formula	space group	case	theory	remark	result
tetragonal strontium titanium tin oxide (Sr₂TiSnO₆)	P4/mbm, No. 127	(1 0 0)-oriented surface, 8.5-Å-thick slab	rigid-ion Morse (force field)	-	surface energy 1.6 J/m²
A15 Mo₃Ga	-	-	LAK	-	density of states within about 0.4 eV of the Fermi level 0.416 states/eV per atom
orthorhombic titanium zirconium vanadium oxide (Ti₂ZrVO₈)	C222, No. 21	-	GGA-PBE	-	mean distance from Zr to its 6 nearest neighbours 2.079 Å
trigonal In₃NAsSb	P3m1, No. 156	(112̄0)-oriented surface, 8.3-Å-thick slab	GGA-PBE	-	mean distance to the nearest neighbour 2.447 Å; distance between the film's outermost nuclei 7.669 Å; shortest distance between two atoms 2.114 Å
In	-	(001)-oriented film, ~12 Å thick, outermost In replaced by Ti	GGA-PBEsol	-	magnetic moment 0.4 μB per atom
orthorhombic Au-Ag compound Au₄Ag	Immm, No. 71	(0 0 1)-oriented surface, 7.4-Å-thick slab	EAM (force field)	-	surface energy 1.2 J/m²
rhombohedral Nb-W compound NbW₄	R3̄m, No. 166	-	MACE-MPA-0 (machine-learned potential)	-	elastic constant C44 151.6 GPa
trigonal ordered In₀.₂₅Ga₀.₇₅Se	P3m1, No. 156	neutral Se vacancy (site 4 of 4), vs. pure elements, 32 atoms/cell	PET-OMat-S+D3(BJ) (machine-learned potential)	-	formation energy 3.0 eV
LiCuGa2S4	I-42m	neutral Cu-on-Ga antisite, 32-atom cell	GGA-PBEsol	doubtful: the moment doesn't fit the electron count, so bands are partly filled on this k-mesh	calculated widest gap near the Fermi level 1.036 eV; calculated gap between filled and empty levels 0.000 eV
orthorhombic Hf₃Ge₃N₈	Imm2, No. 44	C substituting for N (next to 2 Ge and 2 Hf), 12.5% C doping	GGA-PBE	-	net spin moment of the cell 0.978 μB; largest spin moment on one atom 0.273 μB
orthorhombic ordered Ba₀.₅Sr₀.₅Hf₀.₅Zr₀.₅O₃	Pmmm, No. 47	-	r²SCAN+D3(BJ)-ATM	-	highest zone-centre vibration of the computed cell 813.7 cm⁻¹
monoclinic titanium iridium silicide (TiIrSi₂)	P2₁/m, No. 11	(0 1 0)-oriented surface, 6.0-Å-thick slab	r²SCAN	-	work function 4.7 eV
tetragonal palladium sulfide (Pd₄S)	P4̄2₁c, No. 114	(1 0 0)-oriented surface, 7.7-Å-thick slab	SevenNet-l3i5 (machine-learned potential)	-	surface energy 1.0 J/m²
rhombohedral Hf-Au-Al compound Hf₂AuAl₃	R3̄m, No. 166	-	LDA	-	lattice constant a 5.242 Å; lattice constant c 12.59 Å
monoclinic magnesium cadmium oxide (Mg₂CdO₃)	P2₁/m, No. 11	-	GGA-PBEsol	-	bulk modulus 150 GPa
rhombohedral ordered RuGe₀.₂₅Si₀.₇₅	R3, No. 146	-	GGA-PBE	-	formation energy -0.5 eV per atom
monoclinic InSe	-	ultrathin sheet, 2L	LDA	-	electron effective mass 0.31 electron masses
monoclinic ordered Ge₀.₁₂₅Si₀.₈₇₅	Pm, No. 6	P substituting for Si (site 7 of 7), substituted fraction x = 1/28	r²SCAN	-	substitution energy 0.4 eV
Ta₃AlC₂ MAX phase	-	-	r²SCAN	-	density of states within about 0.4 eV of the Fermi level 0.183 states/eV per atom
ScGaN2	P3m1	-	PET-OMat-S (machine-learned potential)	-	volume 13 Å³ per atom
monoclinic ordered WReS₂Te₀.₅Se₁.₅	Pm, No. 6	-	GGA-PBE	doubtful: it includes the strain energy of another functional's geometry	formation energy -0.4 eV per atom
GeSi5N8	Pm	neutral N vacancy (site 7 of 8), 28-atom cell	GGA-PBE	-	mean outward shift of the defect site's first shell of neighbours -0.088 Å; largest shift of a host atom 0.149 Å
W3Mo2	Fmmm	(010) surface, 8.9 Å film	r²SCAN	-	work function 4.8 eV
cubic PdAsSe	P2₁3, No. 198	(1 1 0)-oriented surface, 8.6-Å-thick slab	WC	-	density of states within about 0.2 eV of the Fermi level 0.427 states/eV per atom